| crystal | space group | theory | result |
|---|---|---|---|
| La<sub>5</sub>GaSe<sub>4</sub> | #87 | HSE06 | theoretical band gap 0.00 eV |
| Rb<sub>3</sub>Sm<sub>2</sub>HoTe<sub>6</sub> | #12 | r2SCAN+rVV10 | distance to the next valence band 0.00 eV |
| Ir2Se2BrCl | Pmm2 | r2SCAN+rVV10 | nearest neighbours (Ir–Se) 2.43 Å; nearest neighbours (Ir–Cl) 2.44 Å; nearest neighbours (Ir–Br) 2.54 Å |
| BaAtCl | #62 | r2SCAN+rVV10 | field gradient Vzz (Cl) 0.87 ×10²¹ V/m²; field gradient's asymmetry (Cl) 0.25; quadrupole coupling size (Cl) 1.71 MHz; highest NQR line (Cl) 0.865 MHz |
| BaPbMnSe<sub>3</sub> | #63 | r2SCAN+rVV10 shifted to the HSE06 gap | theoretical onset above band gap 0.10 eV; onset of direct absorption at 10 per μm 3.05 eV; direct absorption at 589 nm 0.00 per μm; efficiency of an ideal solar cell 0.5 μm thick by direct absorption 16.2 % |
| AgPtSbO<sub>6</sub> | #163 | r2SCAN | states at the Fermi level 0.30 per eV per atom |
| SrMn<sub>2</sub>(P<sub>2</sub>O<sub>7</sub>)<sub>2</sub> | #2 | r2SCAN+U | electron density of states mass 4.9 m_e; effective density of conduction states at 300 K 2.7e+20 per cm³; distance to the next conduction band of its spin 0.38 eV; hole mass 17 m_e; hole density of states mass 9.3 m_e; effective density of valence states at 300 K 7.1e+20 per cm³ |
| ZnNiF<sub>6</sub> | #148 | r2SCAN+U | quadrupole coupling size (Ni) 0.650 MHz; highest NQR line (Ni) 0.325 MHz; field gradient Vzz (F) 23.3 ×10²¹ V/m²; field gradient's asymmetry (F) 0.22 |